Simulation summary

Zn3Mg3S4Se2 (Cm)
functional: HSE06
remark: doubtful: the k-mesh, or the interpolation on it, may be too coarse
calculated largest energy gap near the Fermi level: 3.353 eV